Computed values

When monoclinic (P21/c) Hf0.5Zr0.5O2 with Ge on 6.25% of the cation sites (clamped to the polar phase's (111) plane at -2% biaxial strain, in its own lowest orientation, one quasi-random Hf15Zr15Ge2O64 cell) is calculated with HSE06 on r2SCAN+rVV10 geometries (remark: not checked against measurements; the monoclinic phase is strongly distorted), the energy relative to the polar orthorhombic Pca2_1 film is -52.7 meV per formula unit.
We ran r2SCAN+rVV10 on aluminum-doped ZrO2 in the polar Pca2_1 phase, Al on 6.25% of cation sites with compensating V_O on 1.56% of O sites (on a (001) polar-phase template at -1% epitaxial strain, in its own energetically favored orientation, one Zr30Al2O63 quasirandom configuration) (remark: not checked against measurements) and found that its energy relative to the polar orthorhombic Pca2_1 film is 0.0 meV per formula unit.
We ran DFT (LDA) on vacancy-compensated Ca-doped HfO2 (monoclinic, P21/c) with 3.12% Ca on cation sites and 1.56% vacancies on O sites (on a (111) polar-phase template at +1% epitaxial strain, in its own energetically favored orientation, one Hf31CaO63 quasirandom configuration) (remark: not checked against measurements) and found that its energy relative to the polar orthorhombic Pca2_1 film is 26.9 meV per formula unit.
We ran DFT-PBEsol on t-ZrO2:Ba (P42/nmc) with 3.12% Ba on the cation sublattice and 1.56% charge-compensating V_O on the O sublattice (on a (111) polar-phase template at -2% epitaxial strain, in its own energetically favored orientation, one Zr31BaO63 quasirandom configuration) (remark: the same calculation in r2SCAN+rVV10 missed its lab check; the tetragonal cell is distorted, and is tetragonal only on average) and found that its energy relative to the polar orthorhombic Pca2_1 film is -4.6 meV per formula unit.
We ran DFT (LDA) on antipolar orthorhombic (Pbca) HfO2 with uncompensated vacancies on 3.12% of the O sites (clamped to the polar phase's (111) plane at -2% biaxial strain, in its own lowest orientation, Hf32O62 cell) (remark: not checked against measurements) and found that its energy relative to the polar orthorhombic Pca2_1 film is -26.4 meV per formula unit.
When Pca2₁ ZrO2 with 6.25% Ti on the cation sites (on a (001) polar-phase template at -1% epitaxial strain, in its own energetically favored orientation, one Zr30Ti2O64 quasirandom configuration) is calculated with r2SCAN+rVV10 (remark: not checked against measurements), the energy relative to the polar orthorhombic Pca2_1 film is 0.0 meV per formula unit.
When HfO2 with the antipolar Pbca structure (polar-phase (111) in-plane lattice, ε_∥ = +2%, this phase in its lowest-energy epitaxial orientation) is calculated with DFT-PBEsol (remark: not checked against measurements), the energy relative to the polar orthorhombic Pca2_1 film is -6.8 meV per formula unit.
When vacancy-compensated Mg-doped HfO2 (monoclinic, P21/c) with 3.12% Mg on cation sites and 1.56% vacancies on O sites (on a (001) polar-phase template at +3% epitaxial strain, in its own energetically favored orientation, one Hf31MgO63 quasirandom configuration) is calculated with HSE06 on r2SCAN+rVV10 geometries (remark: not checked against measurements), the energy relative to the polar orthorhombic Pca2_1 film is -123.3 meV per formula unit.
When vacancy-compensated La-doped Hf0.5Zr0.5O2 in the antipolar Pbca structure, 6.25% La on cation sites, 1.56% V_O on O sites (on a (111) polar-phase template at -1% epitaxial strain, in its own energetically favored orientation, one Hf15Zr15La2O63 quasirandom configuration) is calculated with r2SCAN+rVV10 (remark: not checked against measurements), the energy relative to the polar orthorhombic Pca2_1 film is -9.0 meV per formula unit.
When tetragonal (P42/nmc) Hf0.5Zr0.5O2 with Gd on 6.25% of the cation sites and compensating vacancies on 1.56% of the O sites (clamped to the polar phase's (001) plane at -3% biaxial strain, in its own lowest orientation, one quasi-random Hf15Zr15Gd2O63 cell) is calculated with r2SCAN+rVV10 (remark: this method missed its lab check), the energy relative to the polar orthorhombic Pca2_1 film is -13.1 meV per formula unit.
When vacancy-compensated Gd-doped ZrO2 in the antipolar Pbca structure, 6.25% Gd on cation sites, 1.56% V_O on O sites (on a (001) polar-phase template at 0% epitaxial strain, in its own energetically favored orientation, one Zr30Gd2O63 quasirandom configuration) is calculated with DFT (r2SCAN) (remark: not checked against measurements), the energy relative to the polar orthorhombic Pca2_1 film is -2.0 meV per formula unit.
When Pca2₁ HfO2 with 6.25% Ce on the cation sites (on a (001) polar-phase template at 0% epitaxial strain, in its own energetically favored orientation, one Hf30Ce2O64 quasirandom configuration) is calculated with DFT (LDA) (remark: not checked against measurements), the energy relative to the polar orthorhombic Pca2_1 film is 0.0 meV per formula unit.
When Hf0.5Zr0.5O2 with the antipolar Pbca structure (on a (111) polar-phase template at +1% epitaxial strain, in its own energetically favored orientation, one Hf16Zr16O64 quasirandom configuration) is calculated with r2SCAN+rVV10 (remark: not checked against measurements), the energy relative to the polar orthorhombic Pca2_1 film is -11.7 meV per formula unit.
We ran DFT (LDA) on t-ZrO2:Mg (P42/nmc) with 3.12% Mg on the cation sublattice and 1.56% charge-compensating V_O on the O sublattice (on a (111) polar-phase template at -1% epitaxial strain, in its own energetically favored orientation, one Zr31MgO63 quasirandom configuration) (remark: the same calculation in r2SCAN+rVV10 missed its lab check) and found that its energy relative to the polar orthorhombic Pca2_1 film is -6.7 meV per formula unit.
When vacancy-compensated Y-doped Hf0.5Zr0.5O2 in the antipolar Pbca structure, 6.25% Y on cation sites, 1.56% V_O on O sites (on a (111) polar-phase template at -1% epitaxial strain, in its own energetically favored orientation, one Hf15Zr15Y2O63 quasirandom configuration) is calculated with r2SCAN+rVV10 (remark: not checked against measurements), the energy relative to the polar orthorhombic Pca2_1 film is -13.3 meV per formula unit.
When the tetragonal polymorph of ZrO2 (P42/nmc) (polar-phase (111) in-plane lattice, ε_∥ = +1%, this phase in its lowest-energy epitaxial orientation) is calculated with r2SCAN+rVV10 (remark: this method missed its lab check), the energy relative to the polar orthorhombic Pca2_1 film is 26.2 meV per formula unit.
When vacancy-compensated Ca-doped Hf0.5Zr0.5O2 (monoclinic, P21/c) with 3.12% Ca on cation sites and 1.56% vacancies on O sites (on a (001) polar-phase template at +1% epitaxial strain, in its own energetically favored orientation, one Zr16Hf15CaO63 quasirandom configuration) is calculated with r2SCAN+rVV10 (remark: not checked against measurements), the energy relative to the polar orthorhombic Pca2_1 film is -31.2 meV per formula unit.
We ran DFT (LDA) on tetragonal (P42/nmc) Hf0.5Zr0.5O2 with Ce on 6.25% of the cation sites (clamped to the polar phase's (001) plane at -2% biaxial strain, in its own lowest orientation, one quasi-random Hf15Zr15Ce2O64 cell) (remark: the same calculation in r2SCAN+rVV10 missed its lab check) and found that its energy relative to the polar orthorhombic Pca2_1 film is 9.1 meV per formula unit.
We ran DFT (r2SCAN) on Pca2₁ ZrO2 with 6.25% Ge on the cation sites (on a (111) polar-phase template at 0% epitaxial strain, in its own energetically favored orientation, one Zr30Ge2O64 quasirandom configuration) (remark: not checked against measurements) and found that its energy relative to the polar orthorhombic Pca2_1 film is 0.0 meV per formula unit.
We ran HSE06 on r2SCAN+rVV10 geometries on magnesium-doped Hf0.5Zr0.5O2 in the polar Pca2_1 phase, Mg on 3.12% of cation sites with compensating V_O on 1.56% of O sites (on a (001) polar-phase template at -1% epitaxial strain, in its own energetically favored orientation, one Zr16Hf15MgO63 quasirandom configuration) (remark: not checked against measurements) and found that its energy relative to the polar orthorhombic Pca2_1 film is 0.0 meV per formula unit.
When t-Hf0.5Zr0.5O2:Al (P42/nmc) with 6.25% Al on the cation sublattice and 1.56% charge-compensating V_O on the O sublattice (on a (111) polar-phase template at 0% epitaxial strain, in its own energetically favored orientation, one Hf15Zr15Al2O63 quasirandom configuration) is calculated with DFT-PBEsol (remark: the same calculation in r2SCAN+rVV10 missed its lab check; the tetragonal cell is distorted, and is tetragonal only on average), the energy relative to the polar orthorhombic Pca2_1 film is 16.8 meV per formula unit.
When Si-doped tetragonal Hf0.5Zr0.5O2 (P42/nmc) with 6.25% of the cation sites substituted (on a (001) polar-phase template at -2% epitaxial strain, in its own energetically favored orientation, one Hf15Zr15Si2O64 quasirandom configuration) is calculated with DFT-PBEsol (remark: the same calculation in r2SCAN+rVV10 missed its lab check; the tetragonal cell is distorted, and is tetragonal only on average), the energy relative to the polar orthorhombic Pca2_1 film is -34.6 meV per formula unit.
When aluminum-doped HfO2 in the polar Pca2_1 phase, Al on 6.25% of cation sites with compensating V_O on 1.56% of O sites (on a (001) polar-phase template at -1% epitaxial strain, in its own energetically favored orientation, one Hf30Al2O63 quasirandom configuration) is calculated with r2SCAN+rVV10 (remark: not checked against measurements), the energy relative to the polar orthorhombic Pca2_1 film is 0.0 meV per formula unit.
When tetragonal (P42/nmc) Hf0.5Zr0.5O2 with Ti on 6.25% of the cation sites (clamped to the polar phase's (001) plane at -1% biaxial strain, in its own lowest orientation, one quasi-random Hf15Zr15Ti2O64 cell) is calculated with DFT (LDA) (remark: the same calculation in r2SCAN+rVV10 missed its lab check), the energy relative to the polar orthorhombic Pca2_1 film is 36.1 meV per formula unit.